Simulation summary

- monoclinic HfO$_2$($\bar{1}$11) after chlorination, carrying 2.3 terminal Cl/nm² and 6.9 bridging Cl/nm², etch step *HfCl2 + HCl(g) → *HfCl2-Cl + H (on 1 O) (HCl splitting its H-Cl bond), at a site where one Hf atom starts bonded to O at 1.98, O at 2.03, O at 2.06, O at 2.17, O at 2.31, Cl at 2.42, Cl at 2.73 Å, 1.31 nm² cell: r2SCAN+rVV10 (remark: includes the strain of a crowded layer) Bader atomic charge of the reacting oxygen atom in the transition-state structure -1.34 e, Bader atomic charge of the reacting hafnium atom in the transition-state structure 2.65 e, Bader atomic charge of the reacting chlorine atom in the transition-state structure -0.55 e, Bader atomic charge of the reacting hydrogen atom in the transition-state structure 0.49 e
- Cu self-diffusion along the coincidence interface of Cu(111) with O-terminated α-quartz SiO2(0001), 4:1 surface unit cells, twist angle 0°, in-plane strain in SiO$_2$ of 2.8% and 2.8%: DFT-r2SCAN (remark: this method missed its lab check; an idealized interface; may depend on the cell's width) copper self-interstitial migration barrier, [$\bar{1}$01] direction 0.43 eV, copper self-interstitial migration barrier, [1$\bar{2}$1] direction 0.43 eV
- Ru(0001), with a quarter layer of O in hcp hollows (2×2), tetrakis(dimethylamido)hafnium adsorbed, 1.01 nm² cell, gas at 10 Pa: transition-state theory on optB88-vdW//r2SCAN+rVV10 (remark: not checked against measurements; crowded by its periodic images) log10 θ$_{mol}$,eq (fractional, non-reactive) at 250 °C 0.0
- gas-phase reaction CH3CH(CH3)NCHCHNC(CH2)CH3 → CH3C(CH2)NCHCHNC(CH3)CH3 + H: PBE0-D3(BJ) (remark: not checked against measurements) reaction enthalpy at 298 K 294.6 kJ mol⁻¹, Δ$_r$S(298 K, 1 bar) 115 J/(mol K)
- gas-phase DEA reaction RuH$_2$Cl$_2$ + e⁻ → RuHCl$_2$⁻ + H: ωB97M-V//ωB97X-D3(BJ) (remark: not checked against measurements) thermochemical onset at 0 K -0.33 eV
- Mo(110) with 7.2 × 10¹⁴ F atoms/cm² adsorbed onto its 0.5 ML (2×1) phase of threefold-hollow O, reaction F(g) → F(surface), surface unit cell of 1.12 nm²: rev-vdW-DF2//r2SCAN+rVV10 (remark: r2SCAN+rVV10 missed its lab check; a rebuilt layer, which a real surface needn't reach) cumulative average reaction energy up to this coverage, starting from zero -4.89 eV
- Cu + I system (two neutral atoms in free space), lowest electronic state identified: scalar-relativistic r2SCAN energy gap between the two lowest electronic configurations found at 0.3 Å 0.13 eV, energy gap between the two lowest electronic configurations found at 0.4 Å 0.90 eV, energy gap between the two lowest electronic configurations found at 0.45 Å 0.93 eV, energy gap between the two lowest electronic configurations found at 0.5 Å 0.60 eV, energy gap between the two lowest electronic configurations found at 0.6 Å 0.10 eV, energy gap between the two lowest electronic configurations found at 0.7 Å 0.18 eV
- alpha-aluminum(III) oxide (R$\bar{3}$c, No. 167), substitutional iron impurity at the aluminum site ($\mathrm{Fe_{Al}}$), defect conc. 1E20/cm³, zero charge, 5 unpaired e⁻, directional avg.: HSE06 (partly with r2SCAN force constants) + T-matrix and Boltzmann transport (remark: the same calculation in r2SCAN missed its lab check; leaves out scattering by the defect's spin or reorientation) lattice thermal conductivity at 300 K with a boundary scattering length of 20 nm 11.8 W/(m·K), lattice thermal conductivity at 300 K with a boundary scattering length of 100 nm 19.1 W/(m·K), lattice thermal conductivity at 300 K with a boundary scattering length of 1000 nm 28.0 W/(m·K)
- H-passivated Si(111) (one H per top Si atom) in which 7.8 H/nm² have been swapped for I, removal of one surface atom as SiI(g), surface unit cell of 1.15 nm²: RPBE//r2SCAN+rVV10 (remark: not checked against measurements; an upper bound) removal energy at the easiest site found, with any ligands taken from the surface 4.00 eV
- InGaZnO$_4$ in the amorphous state, O atom (bonded to 2 In and 2 Zn; 3.48 Å from the defect) at an O vacancy (charge +2; the missing O was bonded to 2 In, 1 Ga and 1 Zn; nearest metals In at 2.3 Å, In at 2.3 Å, Zn at 2.5 Å, Ga at 2.9 Å and Ga at 3.2 Å): LAK on r2SCAN geometries (remark: such values missed their lab check; a learned potential made the glass; the sign means little, as η is near 1) ¹⁷O QCC (C_Q) 1.43 MHz
- reaction HfF(OH)$_3$(g) + e⁻ → HfF(OH)$_2$⁺(g) + OH(g) + 2e⁻: CCSD(T)//ωB97X-D3(BJ) (remark: not checked against measurements) thermochemical onset at 0 K 12.64 eV
- beta-gallium sesquioxide (C2/m, No. 12), carbon interstitial defect ($\mathrm{C_{i}}$), μ$_{tot}$(q = -1) = 1 μB, μ$_{tot}$(q = -2) = 0 μB: DFT-r2SCAN (remark: the host also self-traps holes; such values missed their lab check) PL band width W(0 K) for hole capture by the -2 state 0.52 eV
- amorphous phase of In-Ga-Zn-O with 1:1:2 cation stoichiometry, Ga atom (bonded to 5 O at 1.86 to 2.00 Å), pristine, quenched model 3: LAK on r2SCAN geometries (remark: such values missed their lab check; a learned potential made the glass; the sign means little, as η is near 1) ⁷¹Ga quadrupole coupling constant (C_Q) -17.8 MHz
- anatase TiO$_2$:Hf (4 Hf_Ti per 8 f.u.), single stress-free SQS cell, P21, axes as in undistorted anatase, a ≤ b, mechanically clamped monodomain at 0 K: r2SCAN+rVV10 with PBEsol's Born charges and ε∞ (remark: this method missed its lab check; seems to include a switch that may be irreversible; the cell is polar, so this may be a frozen ferroelectric's response) b-axis large-signal dielectric constant κ for a ±1 MV/cm field swing 82.9, b-axis induced polarization at E = 1 MV/cm (stiffer bias polarity) 3.52 μC cm⁻², volumetric capacitive energy density at 1 MV cm⁻¹ along b, for the field sign giving the smaller induced polarization 1.59 J/cm³, change in polarization on applying 1 MV/cm along the softer of the ±b directions 10.99 μC cm⁻², b-axis energy storage density (ESD) at 1 MV/cm in the softer sense 2.25 J/cm³
- bare W(110), reaction SiMe2(NMe2)2 → C6H17N2Si* + H* (by C-H scission; SiMe2(NMe2)2 = bis(dimethylamino)dimethylsilane), 1.13 nm² cell: RPBE//r2SCAN+rVV10 (remark: r2SCAN+rVV10 missed its lab check on barriers) energy barrier with respect to the adsorbed state 0.37 eV, saddle-point energy relative to the isolated reactants 0.99 eV
- baddeleyite (zirconium(IV) oxide), substitutional lithium impurity at the zirconium site ($\mathrm{Li_{Zr}}$), μ$_{tot}$(q = 0) = 1 μB, μ$_{tot}$(q = -1) = 0 μB: r2SCAN + one-dimensional multiphonon theory with HSE06 coupling (remark: the host also self-traps holes; from an extrapolated curve; near or past the s-wave limit, so it only shows fast capture; such values missed their lab check badly, and real capture can be far faster) hole capture cross-section σ$_p$ at 300 K via direct multiphonon emission, defect charge q = -1 before capture 3.7e-13 cm²
- Cr + Rh system (two neutral atoms in free space), lowest-energy state found, classical scattering from the repulsive branch, as a function of c.m. collision energy: scalar-relativistic PBE0 (remark: not checked against measurements) diffusion cross-section Q⁽¹⁾ at E = 100 eV 3.65 Å², diffusion cross-section Q⁽¹⁾ at E = 300 eV 2.37 Å², diffusion cross-section Q⁽¹⁾ at E = 1000 eV 1.36 Å², diffusion cross-section Q⁽¹⁾ at E = 3000 eV 0.716 Å²
- *AlH$_2$ + *CoCl$_2$ → *AlH$_2$Cl + *CoCl on the mixed Al/Co-terminated CoAl(110) surface: optB88-vdW//rev-vdW-DF2 (remark: this method puts whole depositions too far uphill; the program warned about an electronic state) reaction energy relative to isolated adsorbed species, without coadsorbate interactions -1.03 eV
- interstitial hydrogen in amorphous indium gallium oxide (In:Ga = 1:5), q = -1, H–Ga = 1.60 Å, nearest O at 2.48 Å from H: DFT-r2SCAN (remark: a learned potential made the glass; this method's wavenumbers just missed their lab check) highest harmonic vibrational frequency of H 1745 cm-1, net atomic charge of H from Bader analysis -0.42 e
- Cl substituting for Co at the coincidence interface of Si-terminated CoSi2(111) with N-terminated WC-type TaN(0001), one solute atom per 0.86 nm², matched at 7:12 surface cells, rotated by 10.9°, TaN strained by -2.2% and -2.2%: DFT-PBEsol (remark: not checked against measurements; an idealized interface, with no sites tried inside the TaN; a lower structure may exist; the clean interface may be only metastable) segregation energy at the most stable site, relative to a substitutional site in bulk CoSi$_2$ (negative = favorable segregation) -1.58 eV
- SiI3N(C(CH3)(NCH3))(CH3) adsorbed on Ni/Si-terminated NiSi(111): optB88-vdW//rev-vdW-DF2 (remark: the same calculation in rev-vdW-DF2 missed its lab check; a lower, chelated state may have been missed; some starts fell apart, so it may be short-lived) adsorption energy E$_{ads}$ (negative = bound) -1.34 eV, E$_f$ vs. CH$_4$(g), NH$_3$(g), SiH$_4$(g), HI(g) and H$_2$(g) 0.35 eV
- gaseous Ga(NEtMe)3, name: tris(ethylmethylamido)gallium: ωB97M-V//ωB97X-D3(BJ) N 2p contribution to the orbital from which the electron is removed in vertical ionisation 76 %, H 1s contribution to the orbital from which the electron is removed in vertical ionisation 14 %, C 2p contribution to the orbital from which the electron is removed in vertical ionisation 6 %, root-mean-square (RMS) radius of the orbital from which the electron is removed in vertical ionization 2.1 Å
- SiH$_2$Cl$_2$ on Ir(111) precovered with 0.25 ML O in fcc sites, (2×2) cell, molecularly adsorbed at 0.98 per nm²: vdW-DF2 (remark: at best metastable, as a reacted form is lower in r2SCAN+rVV10) shortest H-Ir bond length between adsorbate and surface 1.96 Å
- Cu2O(100) with 5.6 bridging OH per nm² (a model of copper's native oxide), reaction AlMe3 → C3H8Al* + H* (by C-H scission; AlMe3 = trimethylaluminium), 1.43 nm² cell, gas at 10 Pa: transition-state theory on HSE06-D3(BJ)//r2SCAN+rVV10 (remark: r2SCAN+rVV10 missed its lab check on sticking probabilities; a by-product's leaving isn't counted; a lower path may exist; the product can fall back, so it assumes a further step that takes 1 s; with estimated vibrations) log10(net TOF / s⁻¹) at 150 °C, without competing reactions -7.4, log10(net TOF / s⁻¹) at 250 °C, without competing reactions -6.3, log10(net TOF / s⁻¹) at 350 °C, without competing reactions -7.3, log10(net TOF / s⁻¹) at 450 °C, without competing reactions -8.2